Computed values

We ran PET-MAD-S 1.6+D3(BJ) (machine-learned potential) on KScF4 (I-4m2) and found that its lowest ω_opt(Γ) (< 0 if imaginary) is -161.2 cm-1. When Cs2Pb2Cl3Br3 (P-4m2) is calculated with PET-OMAD-S (machine-learned potential), the lowest ω_opt(Γ) (< 0 if imaginary) is -34.05 cm-1.